N2H4(ad) → NH2NH(ad) + H(ad) on Cp/Ru(0001) (Cp precoverage 1.3 × 10¹⁴ cm⁻²) (surface cell area 1.59 nm²) was studied in RPBE//rev-vdW-DF2, where its barrier height from the adsorbed reactant to the transition state equals 0.96 eV and its reverse barrier height, E_b,rev, from products at infinite separation on the surface equals 1.56 eV.
the elementary step MoO(C6H6)* + * → Mo(C6H6)* + O* on Mo(111) was studied in r²SCAN+rVV10//rev-vdW-DF2 (remark: the same calculation in rev-vdW-DF2 missed its lab check), where its barrier height from the adsorbed reactant to the transition state equals 0.81 eV.